Compound  System  Functional  Remark  Result
W diffusing along the (112̄2)[11̄00] STGB of hcp Ru  -  RPBE  the same calculation in r2SCAN missed its lab check  relative energy of substitutional W, referenced to the most stable W state there 0.00 eV; ΔE(W_Ru–V_Ru) vs. the lowest-energy W configuration there 2.10 eV
tungsten diffusing through bulk copper  -  DFT (PBEsol)  the same calculation in r2SCAN missed its lab check  relative energy of substitutional W, referenced to the most stable W state there 0.00 eV; ΔE(W_Cu–V_Cu) vs. the lowest-energy W configuration there 1.21 eV
W diffusion along the Σ17 (530)[001] symmetric tilt grain boundary in bcc Mo  -  RPBE  the same calculation in r2SCAN missed its lab check  relative energy of substitutional W, referenced to the most stable W state there 0.00 eV; ΔE(W_Mo–V_Mo) vs. the lowest-energy W configuration there 1.28 eV; energy difference between the W interstitial or interstitialcy and the most stable state of W there 1.42 eV
W diffusion along the coincidence interface of Mo(110) with Ta-terminated WC-type TaN(0001)  matched at 15:14 surface cells, rotated by 0.4°, TaN strained by 1.4% and -0.7%  DFT (r2SCAN)  this method missed its lab check; an idealized interface  relative energy of substitutional W, referenced to the most stable W state there 0.00 eV; ΔE(W_Mo–V_Mo) vs. the lowest-energy W configuration there 2.89 eV